Crystal	System	Theory	Remark	Quadrupole coupling C_Q of ¹⁷O [MHz]
underdense amorphous InGaZnO$_4$ of density 4.75 g/cm³	O atom (bonded to 4 Zn at 1.90 to 2.03 Å), defect-free, quenched sample 6	r²SCAN with semicore states	such values missed their lab check; a learned potential made the glass	1.83